{"formula": "InAlAsSb", "sg": "#156", "case": "(11-20) surface, 6.5 Å thick", "xc": "DFT-LDA", "remark": "doubtful: it includes the strain energy of another functional's geometry", "specific surface energy [J/m²]": 0.6}
{"formula": "hcp ruthenium", "sg": "#194", "case": "(10-10) surface, 11.6 Å thick", "xc": "GGA-PBEsol", "specific surface energy [J/m²]": 3.4}
{"formula": "HfTiSi4", "sg": "Amm2", "case": "(010) surface, 5.4 Å film", "xc": "GGA-PBE", "specific surface energy [J/m²]": 2.0}
{"formula": "ordered In0.5Al0.5As", "sg": "#164", "case": "(10-10) surface, 6.7 Å thick", "xc": "DFT-LDA", "remark": "doubtful: it includes the strain energy of another functional's geometry", "specific surface energy [J/m²]": 0.7}
{"formula": "PbSnS2", "sg": "#38", "case": "(010) surface, 8.1 Å thick", "xc": "GGA-PBEsol", "specific surface energy [J/m²]": 0.4}
{"formula": "CoNi2Si6", "sg": "#164", "case": "(10-10) surface, 9.9 Å thick", "xc": "MACE-MPA-0 (machine-learned potential)", "specific surface energy [J/m²]": 1.4}
{"formula": "AgCu2Al3", "sg": "P2/m", "case": "(110) surface, 4.8 Å film", "xc": "PET-OMAD-S (machine-learned potential)", "specific surface energy [J/m²]": 0.9}
{"formula": "BiSb3S2Te4", "sg": "Cm", "case": "(010) surface, 6.3 Å film", "xc": "GGA-PBE", "specific surface energy [J/m²]": 0.3}